First-principles data

Within r2SCAN0, F6HfMg (#149) is found to have an E_f of -3.96 eV per atom. Within r²SCAN, CeGaIr (#129) is found to have an E_f of -0.77 eV per atom. Within r2SCAN+rVV10, As4Cs2SnZn3 (#72) is found to have an E_f of -0.47 eV per atom. GeIrLi (#62) (nonmagnetic calculation) was studied in r²SCAN, where its E_f equals -0.48 eV per atom.